chalcopyrite silver aluminium sulfide, (110) surface plane, top layer S, then AgAl by DFT (r2SCAN) → surface energy 0.6 J/m2
barium manganese carbonate [R-3, no. 148], (01-12) surface plane, top layer O, then C, O, O and BaMn by r2SCAN+U → surface energy 0.5 J/m2
Al6Ge5 [R-3c, no. 167], (0001) surface plane, top layer Ge, then 3 Al by DFT (r2SCAN) → surface energy 0.9 J/m2
U2O2Te [I4/mmm, no. 139], (101) surface plane, top layer a half-occupied layer of Te, then O by DFT (r2SCAN) → surface energy 0.8 J/m2
Mg2Rh [I4/mmm, no. 139], (101) surface plane, top layer a half-occupied layer of Rh, then Mg by DFT (r2SCAN) → surface energy 1.5 J/m2
TiTaO4 [Cmmm, no. 65], (010) surface plane, top layer O, then TiTaO2 by DFT (r2SCAN) → surface energy 0.6 J/m2
YFe2O4 [R-3m, no. 166], (10-110) surface plane, top layer O, then Fe (out of FeO), O, O (out of FeO), Y, FeO and O by DFT (r2SCAN) → surface energy 1.1 J/m2
Ruddlesden–Popper Li2La2Ti3O10, (001) surface plane, top layer a half-occupied layer of Li, then O by DFT (r2SCAN) → surface energy 0.9 J/m2
RbSbBrF3 [P-1, no. 2], (010) surface plane, top layer F, then Sb by DFT (r2SCAN) → surface energy 0.1 J/m2
AlTiNbO6 [P42nm, no. 102], (100) surface plane, top layer 3 O, then AlTiNb by DFT (r2SCAN) → surface energy 1.1 J/m2
YCrTeO6 [P-31c, no. 163], (0001) surface plane, top layer a half-occupied layer of Y, then 3 O by r2SCAN+U → surface energy 1.5 J/m2
melilite Sr2CoSi2O7, (100) surface plane, top layer O, then Sr by r2SCAN+U → surface energy 1.3 J/m2
LaP3O9 [C2221], (110) surface, ending in LaO over 2 O by DFT (r2SCAN) → surface energy 0.6 J/m2
MnNi2Al3 [P4/mmm], (100) surface, ending in half a plane of Al over MnNi2 by DFT (r2SCAN) → surface energy 2.2 J/m2
Ni5Pt2 [C2/m, no. 12], (31-1) surface plane, top layer Ni5Pt2, then Ni5Pt2 by DFT (r2SCAN) → surface energy 1.9 J/m2
monazite lanthanum orthophosphate, (001) surface plane, top layer O, then 2 O by DFT (r2SCAN) → surface energy 0.7 J/m2
Mo2SbS2 [P21/m, no. 11], (10-1) surface plane, top layer Sb, then S by DFT (r2SCAN) → surface energy 0.4 J/m2
InMoO4 [Cmmm], (100) surface, ending in O over InMoO2 by r2SCAN+U → surface energy 1.7 J/m2
Pt3CuAg2 [P-3m1, no. 164], (10-10) surface plane, top layer PtAg, then PtCu by DFT (r2SCAN) → surface energy 1.6 J/m2
Cu6Ge [R-3m, no. 166], (11-20) surface plane, top layer Cu6Ge, then Cu6Ge by DFT (r2SCAN) → surface energy 1.3 J/m2
BaPd2Se4 [P21/m, no. 11], (001) surface plane, top layer BaSe, then Se by r2SCAN+rVV10 → surface energy 0.7 J/m2
CsTa(PO4)2 [C2/m], (11-2) surface, ending in 2 O over O by DFT (r2SCAN) → surface energy 0.7 J/m2
LiRhIn2 [Fm-3m], (110) surface, ending in LiRhIn2 over LiRhIn2 by DFT (r2SCAN) → surface energy 0.9 J/m2
YRhGe2 [Immm], (100) surface, ending in YRhGe2 over YRhGe2 by DFT (r2SCAN) → surface energy 1.5 J/m2
MgZn4Se5 [P3m1], (11-20) surface, ending in MgZn4Se5 over MgZn4Se5 by DFT (r2SCAN) → surface energy 0.4 J/m2
MgInBr3 [Pnma], (001) surface, ending in Br over In by r2SCAN+rVV10 → surface energy 0.2 J/m2
TiCoP [Pnma, no. 62], (210) surface plane, top layer P, then Ti by DFT (r2SCAN) → surface energy 2.1 J/m2
Ba3PtS2 [Immm], (010) surface, ending in Ba3PtS2 over Ba3PtS2 by r2SCAN+rVV10 → surface energy 0.5 J/m2
NdFe2Si2 [I4/mmm, no. 139], (101) surface plane, top layer a half-occupied layer of Nd, then Fe by DFT (r2SCAN) → surface energy 1.8 J/m2
CrSn2 [Fddd, no. 70], (010) surface plane, top layer a half-occupied layer of Cr2Sn2, then Sn, Sn, Cr2Sn2 and Sn by DFT (r2SCAN) → surface energy 0.7 J/m2
Ti2Ta2C3 [C2/m], (100) surface, ending in half a plane of C over Ta by DFT (r2SCAN) → surface energy 3.1 J/m2
titanium(III) oxychloride [Pmmn, no. 59], (001) surface plane, top layer Cl, then Ti by r2SCAN+U+rVV10 → surface energy 0.1 J/m2